Computed values

Ti₃In (#123) by vdW-DF3-opt1 => formation energy -0.10 eV per atom
Co₄GaSn₃ (#47) by r²SCAN+rVV10 => magnetic moment per atom 0.42 μB/atom
Si₅C₃ (#160) by non-SCC DFTB (tight binding) (remark: doubtful: it relaxed to a cell whose proportions differ from the given one's by over 8%) => lowest ω_opt(Γ) (< 0 if imaginary) 119.7 1/cm
Cu4Hg2SiGeS8 (Pm), -0.5% uniaxial strain along [100] by HSE06 hybrid DFT => lowest ω_opt(Γ) (< 0 if imaginary) 35.62 1/cm
ordered InP₀.₅Sb₀.₅ (#160), at 3 GPa by r²SCAN+SOC => V/N 28.8 A^3/atom
Sc₉Ni₂Pd (#71) by r²SCAN+rVV10 => density of states N(E) averaged over approximately E_F ± 0.4 eV 0.961 states/eV per atom, formation energy referenced to the Immm phases of Sc₃Ni and Sc₃Pd 4.512 meV atom⁻¹
InGa₂P₃ (#25) by r2SCAN meta-GGA => V/N 22.0 A^3/atom
Mn₂CrSn (#216) by HSE03 => theoretical band-gap energy 0.00 eV
CsRbCd₂P₂ (#99), +1.6% biaxial strain in the (001) plane by HSE06 hybrid DFT => ε_zz (z normal to the (001) plane) -1.583 %
La₂AlSi₂ (#71) by DFT-LDA (remark: without LO-TO splitting) => highest-frequency Γ mode without LO–TO splitting 328 1/cm
Mg₂Pd₂Ga (#71) by HISS => bulk elastic modulus 88 GPa
HfTiPt₂W₂ (#44) by HSE03 => density of states N(E) averaged over approximately E_F ± 0.2 eV 0.721 states/eV per atom, G_VRH 83.18 GPa, Young's modulus (Voigt–Reuss–Hill average) 222.2 GPa, ν_H 0.336, isotropic aggregate V_P 4.597 km s⁻¹, polycrystalline shear wave velocity 2.287 km s⁻¹